compound & symmetry & system & method & remark & surface energy per unit area [J m-2] \\
\hline
Ti$_{2}$MoSb(110) & P4/mmm, tetragonal & 9.6 Å film & HISS & doubtful: it includes the strain energy of another functional's geometry & 1.57 \\
Y6Au5Sn & Cmmm & (010) surface, 22.8 Å film & PBEsol & - & 1.05 \\
Rh$_{2}$Al$_{3}$(10-10) & P-3m1, trigonal & 10.8 Å film & r2SCAN+SOC & doubtful: it includes the strain energy of another functional's geometry & 2.07 \\
(10-10) beta2-Na2ThF6 surface & - & 10.4 Å film & HSE06 & - & 0.24 \\
Cd$_{2}$HgSSe$_{2}$(11-20) & P3m1, trigonal & 8.5 Å film & r2SCAN+SOC & doubtful: it includes the strain energy of another functional's geometry & 0.31 \\
SrPd2ZnAl & I-4m2 & (100) surface, 4.2 Å film & PET-OMat-S (machine-learned potential) & - & 0.84 \\
PbTe$_{2}$(001) & Pa-3, cubic & 11.4 Å film & r2SCAN & - & 0.18 \\
WRhPtNi(100) & I-4m2, tetragonal & 7.6 Å film & HSE06 & doubtful: it includes the strain energy of another functional's geometry & 2.94 \\
YV$_{2}$Al$_{4}$(101) & I4/mmm, tetragonal & 4.1 Å film & PET-OMat-S (machine-learned potential) & - & 1.59 \\
LaZnAl(001) & Pnma, orthorhombic & 11.2 Å film & HISS & doubtful: it includes the strain energy of another functional's geometry & 1.48 \\
NaBeP & P63/mmc & (11-20) surface, 9.2 Å film & r2SCAN+D4 & doubtful: it includes the strain energy of another functional's geometry & 1.06 \\
KGeVCl6 & P312 & (11-20) surface, 9.8 Å film & r2SCAN & - & 0.13 \\
TcP$_{3}$(010) & Pnma, orthorhombic & 6.1 Å film & HISS & doubtful: it includes the strain energy of another functional's geometry & 1.84 \\
Hf$_{4}$C$_{3}$(11-20) & R-3m, rhombohedral & 8.2 Å film & LDA & doubtful: it includes the strain energy of another functional's geometry & 3.44 \\
Cd3Zn2S3Te2 & I-4m2 & (100) surface, 8.4 Å film & PET-OMat-S+D3(BJ) (machine-learned potential) & - & 0.44 \\
TaWCo$_{4}$(10-10) & P-3m1, trigonal & 4.0 Å film & EAM (force field) & - & 2.44 \\
In$_{2}$Te(001) & C2/m, monoclinic & 12.4 Å film & HSE06 & doubtful: it includes the strain energy of another functional's geometry & -0.08 \\
Ag$_{2}$Cu$_{3}$(110) & P4/mmm, tetragonal & 7.9 Å film & WC & doubtful: it includes the strain energy of another functional's geometry & 1.48 \\
Fr$_{2}$PtH$_{2}$(100) & I4/mmm, tetragonal & 4.4 Å film & PBEsol & - & 0.30 \\
HfFeP & Pnma & (100) surface, 15.5 Å film & MS-PBEl & doubtful: it includes the strain energy of another functional's geometry & 2.46 \\
Sc$_{2}$S$_{2}$Te(010) & Immm, orthorhombic & 10.1 Å film & PBEsol & - & 0.41 \\
ZrTa2NbN4 & P4mm & (110) surface, 8.8 Å film & HSE06 & doubtful: it includes the strain energy of another functional's geometry & 1.30 \\
MgY$_{2}$Ag(110) & P4/mmm, tetragonal & 10.4 Å film & PBEsol & - & 1.09 \\
BaLa4 & I4/mmm & (101) surface, 11.0 Å film & HSEsol & doubtful: it includes the strain energy of another functional's geometry & 0.73 \\
KHgSe(001) & C2/m, monoclinic & 7.2 Å film & rSCAN & doubtful: it includes the strain energy of another functional's geometry & 0.16 \\
Mg$_{2}$Sc$_{6}$N(111) & Fm-3m, cubic & 10.4 Å film & HISS & doubtful: it includes the strain energy of another functional's geometry & 1.29 \\
SrPtAl$_{2}$(11-20) & R-3m, rhombohedral & 6.5 Å film & PBEsol & - & 1.24 \\
InGaNAs(110) & Pmc2$_{1}$, orthorhombic & 9.9 Å film & LDA & doubtful: it includes the strain energy of another functional's geometry & 0.76 \\
Pd$_{2}$InSb(001) & P2$_{1}$/c, monoclinic & 15.4 Å film & N12 & doubtful: it includes the strain energy of another functional's geometry & 1.17 \\
TiNi2Al5 & I4/mmm & (100) surface, 3.9 Å film & HSE12s & doubtful: it includes the strain energy of another functional's geometry & 1.95 \\
Ti$_{2}$Se(110) & C2/m, monoclinic & 9.8 Å film & rev-vdW-DF2 & doubtful: it includes the strain energy of another functional's geometry & 1.55 \\
TiW2 & I4/mmm & (001) surface, 9.5 Å film & HSE12s & doubtful: it includes the strain energy of another functional's geometry & 4.92 \\